Task: estimate the ωB97X-D3(BJ) result for the gas-phase Ru(CH2CHCHCH2)(CO)2 + NH3 → RuH(CH2CHCHCH2)(NH2)(CO)2 oxidative addition transition state (along the singlet reaction coordinate).
Answer: imag. freq. (abs. value) 966 cm-1 and Hirshfeld partial charge summed over the first reactant's atoms 0.17 e

Q: What does transition-state theory on r2SCAN+rVV10 give for the etch step (*Si)2(*SiH)SiH + HCl(g) → (*Si)2SiHCl + *SiH2 (HCl breaking the Si-Si dimer bond) on Si(100) 2×1 with both atoms of every dimer bearing one H (A = 1.18 nm² per surface cell) (remark: this method missed its lab check on barriers)?
A: The log10 of the rate of passing over the activation barrier in s⁻¹ per available site, gas reactant at 1 Torr, 25 °C is -16.6, the log10 of the rate of passing over the activation barrier in s⁻¹ per available site, gas reactant at 1 Torr, 250 °C is -8.2, the log10 of the rate of passing over the activation barrier in s⁻¹ per available site, gas reactant at 1 Torr, 600 °C is -3.5 and the log10(k/s⁻¹) from the adsorbed state at 25 °C is -10.3.

Q: What does ωB97M-V//r2SCAN+rVV10 give for the reaction [C2H3O2]* + Ru(dmbd)(CO)3 → [C2H3O2]Ru(dmbd)(CO)2* + CO (Ru(dmbd)(CO)3 = tricarbonyl(2,3-dimethylbutadiene)ruthenium) at a full inhibitor layer of acetic acid (bound by AcOH + NH2* → C2H3O2* + NH3; 4.3 per nm²) on amorphous Si3N4 with 4.3 NH2 and 4.3 NH per nm² (1.16 nm² cell) (remark: not checked against measurements; a spectator ligand has slipped on or left its metal; its edge-sharing tetrahedra may be unusually reactive; one patch of a glass that a learned potential made; the slab has a lower form)?
A: The reaction energy from the separated reactants to the separated products is 1.06 eV.

Q: What does PBEsol give for the migration of a substitutional Mg impurity atom into a neighboring V_W in cubic W (Im-3m, cubic) (migration path of 2.74 Å, initial-to-final site vector (0.5, 0.5, 0.5) in crystal coordinates) (remark: not checked against measurements)?
A: The migration energy Em is 0.63 eV.

Q: What does r2SCAN molecular dynamics give for one impact of a neutral 14.3 eV Xe atom on clean (111) surface of platinum (45° off normal, 0 K slab, initial line of flight 0.70 and 1.57 Å from two Pt atoms of the top layer, depth z positive into the slab from the outermost host atom) (remark: one trajectory, not a mean)?
A: The projectile kinetic energy at 1.3 fs is 14.36 eV, the projectile kinetic energy at 16.5 fs is 14.39 eV, the projectile kinetic energy at 30.6 fs is 14.41 eV, the projectile kinetic energy at 44.8 fs is 14.27 eV, the projectile kinetic energy at 59 fs is 13.71 eV and the projectile kinetic energy at 73.8 fs is 12.23 eV.

Task: estimate the B2GP-PLYP-D3(BJ)//ωB97X-D3(BJ) result for the gas-phase dissociative ionization e⁻ + GaCl2(NEtMe) → GaCl(NEtMe)⁺ + Cl + 2 e⁻ (remark: not checked against measurements).
Answer: 0 K thermochemical limit for the reaction 11.24 eV

Q: What does scalar-relativistic MP2 give for an isolated system of one neutral boron atom and one neutral carbon atom (zero of energy at infinitely separated atoms, lowest electronic state obtained) (remark: not checked against measurements)?
A: The potential energy of interaction with the atoms 0.25 Å apart is 505.6 eV, the potential energy of interaction with the atoms 0.3 Å apart is 336.5 eV, the potential energy of interaction with the atoms 0.35 Å apart is 233.5 eV, the potential energy of interaction with the atoms 0.4 Å apart is 168.2 eV, the potential energy of interaction with the atoms 0.45 Å apart is 125.3 eV and the potential energy of interaction with the atoms 0.5 Å apart is 95.99 eV.

Q: What does ωB97M-V/C-PCM//B3LYP-D4 give for the breaking of the Ge-H bond by aqueous OH⁻ in germanium modeled as the cluster GeH(GeH3)2-H (extra explicit H2O: 3, etchant: 1 mol/L, pathway: direct, no adduct) (remark: this method missed its lab check)?
A: The Gibbs free energy of the reactant complex relative to the separated reactants at 25 °C is 45.9 kJ/mol, the Gibbs free energy of the intermediate (bond cleaved, new group on the central atom) relative to the separated reactants at 25 °C is 121.4 kJ/mol, the Gibbs free energy change from the isolated reactants to the second transition state (hydrogen transfer) at 25 °C is 119.7 kJ/mol and the G(product complex) − G(separated reactants) at 25 °C is 20.0 kJ/mol.

Q: What does PBE0-D3(BJ)//ωB97X-D3(BJ) give for the gas-phase dissociative ionization e⁻ + SiMe2(NEt2) → SiMe(NEt2) + CH3⁺ + 2 e⁻ (remark: not checked against measurements)?
A: The 0 K thermochemical limit for the reaction is 12.16 eV.

Task: estimate the HSE06 result for Ir on Al's site in wurtzite AlN (P63mc) (in its lowest form at each charge) (remark: not checked against measurements).
Answer: ΔE^f (q = +2, EF = Ev, hydrostatic, ΔV/V0 = -1.5%) 86 meV, ΔE^f (q = +2, EF = Ev, hydrostatic, ΔV/V0 = +1.5%) -84 meV, strain-induced shift in formation energy under -2% in-plane biaxial strain on (001), q = +2, EF = E_VBM -43 meV, strain-induced shift in formation energy under +2% in-plane biaxial strain on (001), q = +2, EF = E_VBM 50 meV, change in defect formation energy at -1% strain under uniaxial stress along [100] for charge state +2, most favorable orientation, Fermi level at the VBM -17 meV and change in defect formation energy at +1% strain under uniaxial stress along [100] for charge state +2, most favorable orientation, Fermi level at the VBM 13 meV

Task: estimate the r2SCAN result for an In atom (with a share of the trapped electrons; neighbours O at 2.15, 2.21 and 2.26 Å; nearest metal Zn at 3.05 Å; 1.56 Å from the defect) at an O vacancy (charge 0; the missing O was bonded to 2 In and 1 Zn; nearest metals In at 1.6 Å, In at 1.9 Å, Zn at 3.4 Å, Zn at 3.4 Å and Zn at 3.5 Å) in amorphous InGaZnO4 of low density (5.53 g/cm³) (remark: a learned potential made the glass).
Answer: sphere-projected s population difference for the same atom (defective minus defect-free) 0.20

Q: What does transition-state theory on ωB97M-V//r2SCAN+rVV10 give for MoCl5 adsorbed on amorphous HfO2 surface with an OH density of 6.7 nm⁻² (slab cell with a surface area of 1.19 nm²) (remark: not checked against measurements; includes a rearrangement of the surface; one patch of a glass that a learned potential made)?
A: The Ea(molecular desorption, 250 °C) in the Arrhenius rate law is 3.01 eV, the base-10 logarithm of the rate constant for desorption of the intact molecule in s⁻¹ at 150 °C is -17.9, the base-10 logarithm of the rate constant for desorption of the intact molecule in s⁻¹ at 250 °C is -11.0, the base-10 logarithm of the rate constant for desorption of the intact molecule in s⁻¹ at 350 °C is -6.4 and the base-10 logarithm of the rate constant for desorption of the intact molecule in s⁻¹ at 450 °C is -3.0.

Task: estimate the r2SCAN+rVV10 result for the etch step (*NH)2(*O)SiF + HCl(g) → (*NH)(*O)SiClF + *NH2 (HCl breaking the Si-N back bond) on a-Si2N2O with coverages of 1.7 nm⁻² for NH2, 3.4 nm⁻² for OH and 3.4 nm⁻² for NH (Si site with initial bond lengths Si–F 1.59 Å, Si–O 1.64 Å, Si–N 1.69 and 1.71 Å, 1.71 Å bond cleaved, 1.18 nm² cell) (remark: one patch of a glass that a learned potential made; one site of one small amorphous model; the saddle covers only a later part of the step; the surface is metastable, as it has a lower form).
Answer: outward dipole moment of the cell at the TS relative to the unreacted surface -0.57 e Å, Hirshfeld charge on the reacting N atom at the transition state -0.20 e, Hirshfeld charge on the reacting Si atom at the transition state 0.51 e, Hirshfeld charge on the reacting Cl atom at the transition state -0.30 e and Hirshfeld charge on the reacting H atom at the transition state 0.10 e

Task: estimate the r2SCAN ΔSCF on r2SCAN+rVV10 geometries result for an F atom (in F5W; bonded to W, and to Ru of the surface; F-W 1.97 Å, F-surface Ru 2.21 Å; one of 2 alike) of the adsorbed product of the step WF6 → WF5* + F* on bare Ru(0001) (coverage 0.99 per nm²) (remark: not checked against measurements; the product may have lower forms).
Answer: F 1s binding energy shift relative to F bonded to W in gas-phase WF6 (work function of the adsorbate-free surface added) -3.94 eV, F 1s XPS shift due to initial-state effects, relative to W-bound F in WF6 vapor, after adding the work function of the surface without adsorbate -1.03 eV and final-state relaxation contribution to the F 1s chemical shift from fluorine bonded to tungsten in the free WF6 molecule, vacuum-referenced by adding the adsorbate-free surface's work function -2.91 eV

Q: What does RPBE//rev-vdW-DF2 give for the Langmuir–Hinshelwood reaction between Al(N(CH3)2)2* and TiF4* giving Al(N(CH3)2)2F* and TiF3* on an Al-terminated γ-TiAl(110) slab?
A: The E_act vs. separately adsorbed reactants is 0.59 eV.

Task: estimate the r2SCAN result for an In atom (bonded to 5 O; 2.49 Å from the defect) at interstitial H (charge +1; as a hydroxyl; nearest metals In at 2.5 Å, Ga at 2.5 Å, In at 2.6 Å, Ga at 3.0 Å and Ga at 3.0 Å) in a-InGaZnO (In:Ga:Zn = 1:2:1) (remark: not checked against measurements; a learned potential made the glass; includes a lasting rearrangement of the glass; without the cell's charged background, about 0.2 eV higher per unit of positive charge; with the core hole its sign may differ).
Answer: initial-state contribution to the In 1s binding energy shift from the average over In atoms in the defect-free film -0.01 eV and In 1s binding energy shift in the initial-state approximation, relative to the same atom without the defect -0.13 eV

Task: estimate the LAK on r2SCAN geometries result for an O atom (bonded to 1 In, 1 Ga and 2 Zn; 3.23 Å from the defect) at interstitial H (charge -1; as H on metal; nearest metals Zn at 1.7 Å, Zn at 1.9 Å, In at 2.2 Å, Zn at 2.7 Å and Ga at 3.5 Å) in a-InGaZnO (In:Ga:Zn = 1:1:2) (remark: such values missed their lab check; a learned potential made the glass; usually not the lowest form at this charge).
Answer: ¹⁷O C_Q 3.47 MHz

Q: What does PBE0-D3(BJ) give for the gas-phase reaction ZrCp2Cl2 + HF → ZrCp2FCl + HCl (remark: not checked against measurements; the barrier from the reactants' complex may be much higher)?
A: The one-step enthalpic barrier at 298 K, measured from the isolated reactants is 10.7 kJ/mol and the entropy of the transition state relative to the separated reactants at 298 K and 1 bar, single step is -153 J/(mol K).

Q: What does RPBE//r2SCAN+rVV10 give for the reaction CH2* → CH* + H* (decomposition of an adsorbed fragment; the group's H moves to a surface Si atom that is two bonds from its site) bridging the two atoms of one dimer (Si and Si) on otherwise clean Si0.5Ge0.5(001)-(2×1) coherently strained to Si (−2.0% strain) (lateral cell area of 2.36 nm²) (remark: r2SCAN+rVV10 missed its lab check on barriers; one random arrangement of the alloy)?
A: The forward activation energy is 2.20 eV and the energy barrier of the reverse step is 1.72 eV.

Task: estimate the r2SCAN+rVV10 result for a C atom (bonded to 2 N, and to Si of the surface) of intact adsorbed 1,3-dimethylimidazol-2-ylidene on OH-terminated amorphous SiO2 (4.1 OH nm⁻²) (surface concentration Γ = 0.69 nm⁻²) (remark: one small patch, and a learned potential made the glass; the surface is metastable, as it has a lower form; at best metastable, as a reacted form is lower).
Answer: shortest C–N bond 1.34 Å, largest bonded C–N distance 1.35 Å, C–Si bond length to the surface 1.95 Å and height above the topmost non-hydrogen atom of the adsorbate-free surface 0.5 Å

Q: What does r2SCAN+rVV10 give for the reaction Si-O + H2O → Si-OH + H-O of one molecule with one Si-O bond in fluorinated silicate glass (SiOF) containing 7 at.% F (Si36F8O68 cell) (single bond of length 1.62 Å chosen for a low saddle-point energy, nearest neighbours 1 F and 3 O for the attacked Si and 2 Si for the leaving O, angle at the latter 135°) (remark: barely checked against measurements; the glass is a bond-switching model; probably about 0.2 eV too low, to judge by coupled cluster on molecules)?
A: The energy of the transition state with respect to the separated reactants (free molecule and glass) is 0.59 eV and the transition-state energy above the molecule's lowest state beside the bond is 1.01 eV.

Q: What does ωB97M-V/SMD//B3LYP-D4 give for SiH3–SnH3 + H2O (aqueous Si–Sn cleavage, SiGeSn cluster model) (neat H₂O, direct path not via an adduct, 3 added explicit H₂O) (remark: this method missed its lab check)?
A: The Δ‡G at 25 °C (greatest increase from the reactants or any preceding local minimum) is 76.5 kJ/mol and the log10 of the Eyring rate constant per bond (s⁻¹) in pure water at 25 °C is -0.6.

Task: estimate the LAK on r2SCAN geometries result for an O atom (bonded to 2 In, 1 Ga and 1 Zn; 3.51 Å from the defect) at interstitial H (charge +1; as a hydroxyl; nearest metals Ga at 2.4 Å, Zn at 2.7 Å, Zn at 2.8 Å, Zn at 2.9 Å and Ga at 3.0 Å) in amorphous In-Ga-Zn oxide (In:Ga:Zn = 3:1:1) (remark: such values missed their lab check; a learned potential made the glass).
Answer: ¹⁷O C_Q 1.02 MHz

Task: estimate the transition-state theory on r2SCAN+rVV10 result for the reaction Si3H8(g) → Si2H5* + SiH3* (dissociative adsorption) at the two atoms of one dimer (bare Ge and bare Ge) on otherwise Cl-covered Ge(001)-2×1 (2.56 nm² cell) (remark: this method missed its lab check on barriers; one fragment hasn't reached its own site).
Answer: log10 of the gas-surface reaction rate in s⁻¹ per free site at a reactant gas pressure of 1 Torr and 300 °C 3.7, log10 of the gas-surface reaction rate in s⁻¹ per free site at a reactant gas pressure of 1 Torr and 400 °C 3.1, log10 of the gas-surface reaction rate in s⁻¹ per free site at a reactant gas pressure of 1 Torr and 500 °C 2.6, log10(k/s⁻¹) from the adsorbed state at 300 °C 8.7, log10(k/s⁻¹) from the adsorbed state at 400 °C 9.1 and log10(k/s⁻¹) from the adsorbed state at 500 °C 9.4